| Crystal | System | Theory | Remark | Result |
|---|---|---|---|---|
| hydrogenated amorphous silicon carbonitride (SiCN:H) with 39% H (modelled as Si36N22C28H54) | reaction Si-CH3 + CH3OH → Si-OCH3 + CH4 of one molecule with one Si-CH3 bond, at one 1.87 Å bond picked for a low transition state, with the attacked Si bonded to 2 N and 2 C, and the leaving C to 3 H and 1 Si at angles of 109°, 110° and 114° to the bond | PBE0-D3(BJ) on r2SCAN+rVV10 geometries | barely checked against measurements; the glass is a bond-switching model; probably about 0.2 eV too low, to judge by coupled cluster on molecules | reaction barrier measured from the free molecule and the empty glass 1.35 eV; activation barrier ΔE‡ referenced to the molecule's most stable precursor state at the bond 1.74 eV |
| bare Ru(0001) | reaction [C4H6O]H* + RuO4 → [C4H6O]ORuO2(OH)* at a full inhibitor layer of butanal (bound by butanal → C4H7O* + ½ H2; 3.8 per nm²), 1.57 nm² cell | optB88-vdW//r2SCAN+rVV10 | not checked against measurements; its electronic state is in doubt | transition-state level, with the zero of energy at the separated reactants -0.54 eV |
| amorphous Si3N4 with 4.3 NH2 and 4.3 NH per 100 Å² of surface | reaction N-H* + SiHCl3 → N-SiCl3* + H2, 1.16 nm² cell | r2SCAN+rVV10 | this method missed its lab check on barriers; its edge-sharing tetrahedra may be unusually reactive; one patch of a glass that a learned potential made; other bonds change too; the slab has a lower form | transition-state level, with the zero of energy at the separated reactants 0.00 eV |
| w-CoO(0001) with a bridging OH density of 5.7 × 10¹⁴ cm⁻² (Co native oxide model) | reaction [C2H3O2]* + Hf(NMe2)4 → NMe2* + [C2H3O2]Hf(NMe2)3* (Hf(NMe2)4 = tetrakis(dimethylamido)hafnium) at a full inhibitor layer of acetic acid (bound by AcOH + OH* → C2H3O2* + H2O; 5.7 per nm²), 1.40 nm² cell | rev-vdW-DF2//r2SCAN+rVV10 | not checked against measurements; an unconfirmed saddle; this method nearly closes the oxide's gap | transition-state level, with the zero of energy at the separated reactants 1.26 eV; activation barrier relative to the adsorbed state 1.66 eV |